Simulation summary

According to HSE06@PBE, Ca<sub>2</sub>PI [R-3m] has a calculated bandgap of 2.43 eV.
At the r2SCAN+rVV10 level, InBPSb [R3m] (+3% biaxial strain in the (0001) plane, other dimensions held) shows a calculated bandgap of 0.53 eV.